Simulation summary

When tetragonal NbCo$_{4}$Al$_{3}$ [P4/mmm] is calculated with HSE06 hybrid DFT, the formation energy is -0.3 eV atom⁻¹.

When monoclinic Ca$_{2}$LuAgTe$_{4}$ [P2/m] is calculated with DFT (PBEsol), the incompressibility is 49 GPa.

When rhombohedral CaInAsSe [R3m] is calculated with r2SCAN meta-GGA, the mass per unit volume is 4.022 g/cm³, the mean NN distance is 2.706 angstrom, the lattice parameter a is 4.411 angstrom, the c lattice constant is 22.69 angstrom and the Ca-site bond length averaged over the 4 nearest neighbours is 2.819 angstrom.

When hexagonal InGaS$_{3}$ [P6$_{1}$] is calculated with HSE06 hybrid DFT, the volume is 24 Å³ per atom.

When PdSBr [C2/m] is calculated with rev-vdW-DF2, the formation energy is -0.5 eV atom⁻¹.

When trigonal LaGa$_{2}$Si$_{2}$ [P$\bar{3}$m1] (using the LaAl$_{2}$Si$_{2}$ cell parameters) is calculated with optB88-vdW, the N(E) within ~0.2 eV of E$_{F}$ is 0.471 states/eV per atom.

When rhombohedral Ti$_{2}$Nb$_{2}$C$_{3}$ [R$\bar{3}$m] is calculated with HSE06 hybrid DFT, the volume is 12 Å³ per atom.

When In2Te [Cmcm] is calculated with DFT (PBEsol), the volume is 29 Å³ per atom.

We ran HSE06 hybrid DFT on rhombohedral Mg$_{2}$InSbO$_{6}$ [R3] and found that its calculated bandgap is 4.1 eV.

We ran PET-MAD-S 1.6 (machine-learned potential) on AlAs3BIn [Pm, no. 6] (Pm atomic arrangement with 67% mixed pairs) and found that its energy relative to the P3m1 ordering with 33% unlike pairs is -21.27 meV atom⁻¹.

We ran DFT (PBEsol) on TiRu2Ni [P4/mmm] and found that its N(E) within ~0.2 eV of E$_{F}$ is 0.966 states/eV per atom, its avg. Fermi velocity v$_{F}$ is 4.010 10⁵ m/s, its G$_{H}$ is 114.2 GPa, its Young's modulus (Voigt–Reuss–Hill average) is 298.2 GPa, its elastic stiffness coefficient c$_{11}$ is 370.8 GPa and its elastic stiffness coefficient c$_{12}$ is 187.7 GPa.

We ran PET-OMAD-S (machine-learned potential) on orthorhombic Ti$_{5}$Zn$_{3}$ [Cmmm] and found that its formation energy is -0.1 eV atom⁻¹.

When tetragonal Mg$_{5}$PdIn$_{2}$ [I4/mmm] ((001)-plane biaxial strain: -1%) is calculated with r2SCAN meta-GGA, the calculated bandgap is 0.0 eV.

We ran DFT (PBEsol) on tetragonal Ce$_{2}$Pt$_{4}$ZnSn$_{3}$ [P$\bar{4}$m2] ((110)-plane biaxial strain: -2.25%) and found that its maximum spin magnetic moment on a single atom is 0.695 μ_B, its strain-induced change in total energy is 2.521 meV atom⁻¹, its average in-plane normal stress (+ tensile, − compressive) is -0.537 GPa, its N(E) within ~0.2 eV of E$_{F}$ is 2.136 states/eV per atom and its spin polarization near the Fermi level is 67.14 %.

We ran DFT (PBEsol) on hexagonal HgTe [P6$_{3}$/mmc] (under 0.5 GPa) (remark: doubtful) and found that its avg. Fermi velocity v$_{F}$ is 3.497 10⁵ m/s.

When monoclinic Zr$_{2}$TiPd$_{2}$Ni$_{2}$As$_{4}$ [Pm] ((001)-plane biaxial strain: +3%, cell clamped out of plane) is calculated with PET-OMat-S+D3(BJ) (machine-learned potential), the strain-induced change in total energy is 26.53 meV atom⁻¹ and the average in-plane normal stress (+ tensile, − compressive) is 8.092 GPa.